DFT results

[DD-PBE0 on HSE06 geometries] germanium-I, C–N defect pair (C_Ge–N_Ge), at the measured lattice, charge 0, spin 1/2, about C3v symmetry, nucleus: Ge with 4 Ge at 2.44 to 2.47 Å, 3.54 Å from the atom with the most spin, mean of 3 alike (remark: the isotropic part lacks core polarization): a_iso(⁷³Ge) = -11.0 MHz, b(⁷³Ge) (hyperfine tensor with A∥ = a + 2b) = -2.56 MHz